Calculated properties

## hafnium titanium oxide (HfTiO4) (No. 12), (001) surface, 21.7 Å film
PBEsol results
theoretical smallest direct gap: 3.180 eV

## Cu(001) surface, 7.1 Å film
PET-OMAD-S (machine-learned potential) results
surface formation energy: 1.87 J m-2
measured: Cu (fcc, Fm-3m): mean surface energy = 1.7 J/m²

## sodium lithium copper selenide (NaLiCu2Se2) (No. 99)
PBE results
GH: 16.19 GPa
isotropic Young's modulus in the Voigt–Reuss–Hill (VRH) scheme: 41.24 GPa
C11: 91.32 GPa
C12: 8.48 GPa

## GeS2Sn(010) surface (No. 8), 3.9 Å film
PBEsol results
theoretical VBM–CBM gap: 1.16 eV

## MgSSeZn(11-20) surface (No. 156), 12.1 Å film
LDA results
theoretical VBM–CBM gap: 2.11 eV

## Mg7La intermetallic (No. 123), neutral missing Mg atom (site 2 of 4), under +2% of biaxial strain in the (001) plane, 64-atom cell, La-rich
MACE-MPA-0 (machine-learned potential) results
defect formation enthalpy ΔHf: 1.37 eV

## Mo2S3Se (No. 8), sheet, 2 layers
PET-OMat-S+D3(BJ) (machine-learned potential) results
cleavage energy: 0.52 J m-2

## hafnium germanide (Hf3Ge2) (No. 127), (100) surface, 7.2 Å film
PBE results
mean nearest-neighbour distance: 2.720 angstrom
geometric slab thickness excluding atomic radii: 5.700 angstrom
closest atom–atom distance: 2.648 angstrom